tetragonal TiTaRu2 (P4/mmm, No. 123), under biaxial strain of +2% in the (110) plane by DFT (PBEsol) => mean density of states in a window of roughly ±0.2 eV centred on E_F 0.794 states/eV per atom, Fermi velocity averaged over the Fermi surface 3.590 10⁵ m/s, energy difference ΔE with respect to the unstrained lattice 11.27 meV/atom, mean biaxial stress (tension positive) 6.475 GPa
Ti4Si3Ge (P2/m), +1.5% uniaxial strain along [100], other dimensions held by DFT (PBE) => mean density of states in a window of roughly ±0.2 eV centred on E_F 0.563 states/eV per atom, energy difference ΔE with respect to the unstrained lattice 1.192 meV/atom, axial stress under uniaxial loading (tensile positive) 2.288 GPa
monoclinic Co4HfZrSi4 (C2/m, No. 12), under biaxial strain of +0.75% in the (100) plane by DFT (PBE) => mean density of states in a window of roughly ±0.2 eV centred on E_F 0.579 states/eV per atom, energy difference ΔE with respect to the unstrained lattice 1.673 meV/atom, mean biaxial stress (tension positive) 2.399 GPa
TiSTe, sheet, +0.75% uniaxial strain in its plane, at right angles to a shortest lattice vector by revPBE => mean density of states in a window of roughly ±0.2 eV centred on E_F 0.301 states/eV per atom, energy difference ΔE with respect to the unstrained lattice 0.319 meV/atom, σ_2D (uniaxial, tensile positive) 0.409 N/m